Formula; Symmetry; Theory; Theoretical band gap [eV]
Pb2CeCrO6; P21/c; r²SCAN+U; 0.1
LiSr2IO6; Fm-3m; HSE06 hybrid DFT; 4.5
Fr₂PbF₄; I4/mmm; r2SCAN meta-GGA; 3.8
C17H17NO2S; P21; HSE06 hybrid DFT; 4.2